Q: What does PBEsol give for wurtzite CuH?
A: The cell parameter a is 2.830 Å and the lattice parameter c is 4.495 Å.
When CuH (P63mc) is measured, a = 2.893, c = 4.614 Å (wurtzite).

Task: estimate the LDA result for Hg substituting for Ag in AgCrP2S6 [P2/c] (1 in 4) (remark: not the ground state).
Answer: net μ_spin per cell 11 μB and maximum spin magnetic moment on a single atom 3.006 μB

Q: What does r²SCAN+rVV10 give for B1 Ni1 [Pnma, orthorhombic]?
A: The electronic DOS in a window of about ±0.4 eV centered on the Fermi energy is 0.389 states/eV per atom.

Q: What does PBEsol give for Bi1 Nb1 Ti2 Zr4 [Amm2, orthorhombic]?
A: The electronic DOS in a window of about ±0.4 eV centered on the Fermi energy is 1.196 states/eV per atom, the Voigt–Reuss–Hill shear modulus is 25.30 GPa, the Young's modulus (Voigt–Reuss–Hill average) is 70.39 GPa, the max. Γ phonon freq. (computed cell) is 219.4 cm^-1, the energy of mixing ΔE_mix (reference states: Ti₆NbBi and Zr₆NbBi, both in space group Amm2) is 13.83 meV atom⁻¹ and the Poisson's ratio from the Hill-averaged bulk and shear moduli is 0.391.

Task: estimate the r²SCAN+D3(BJ) result for a Zn-on-Sn substitution in Cd2 O4 Sn1 [Pbam, orthorhombic] (substitution level 1/4).
Answer: net μ_spin per cell 2 μB and maximum spin magnetic moment on a single atom 0.285 μB

Q: What does TM give for a B-on-N substitution (site 2 of 2) in hexagonal Ta₂N [P3̄1m, trigonal] (substitution level 1/9) (remark: doubtful: it includes the strain energy of another functional's geometry)?
A: The substitutional energy is 1.3 eV.

Task: estimate the r2SCAN result for a Ge-on-P substitution in As3 P2 Sb1 Sc6 [C2/m, monoclinic] (substitution level 1/6).
Answer: cell parameter a 16.95 Å, cell parameter along the b axis 3.883 Å, lattice parameter c 7.813 Å, mean distance between the dopant and its 6 nearest neighbours 2.750 Å and ΔV/V (per-atom volumes) 0.596 %

Q: What does r²SCAN+D3(BJ)-ATM give for a Hf-on-Sn substitution in ilmenite CdSnO₃ (substitution level 1/8) (remark: doubtful: it includes the strain energy of another functional's geometry)?
A: The substitutional energy is -5.3 eV.

Task: estimate the r²SCAN+SOC result for the (100) face of Bi1 Hf2 Sb1 Ti2 [I4mm, tetragonal] (film 4.0 angstroms in thickness).
Answer: electronic DOS in a window of about ±0.2 eV centered on the Fermi energy 1.089 states/eV per atom

Task: estimate the r²SCAN+D4 result for a nanosheet of In2 S2 Se1 [R3̄m, rhombohedral] (2-layer) (remark: doubtful: the cells may differ in a second way, such as a distortion that only some of them made, so their differences needn't come from the stated change).
Answer: directionally averaged hole effective mass (harmonic mean) 1.077 m_e

Q: What does AM05 give for a neutral Li vacancy in LiO [P42/mnm] (32-atom cell)?
A: The net μ_spin per cell is 0.999 μB and the maximum spin magnetic moment on a single atom is 0.223 μB.

Task: estimate the SevenNet-0 (machine-learned potential) result for Ga2 Mg6 Mn1 [P6̄2m, hexagonal] (remark: not the ground state).
Answer: ΔEf 0.0 eV per atom

Q: What does PBEsol give for Ni substituting for Si in Sc5SiTe4 [I4/m] (1 in 4)?
A: The electronic DOS in a window of about ±0.4 eV centered on the Fermi energy is 0.518 states/eV per atom.

Q: What does PET-MAD-S 1.6 (machine-learned potential) give for the (112̄0) face of Al1 C2 Sb1 Zr4 [P6̄m2, hexagonal] (film 6.7 angstroms in thickness)?
A: The surface energy σ is 2.0 J/m2.

Task: estimate the r2SCAN result for PtPdNi2 [R3m].
Answer: V/N 13 Å³ per atom

Q: What does PBEsol give for the (10-10) surface of Li3CeSb2 [P-3m1] (15.7 Å film)?
A: The E_vac − EF is 3.5 eV.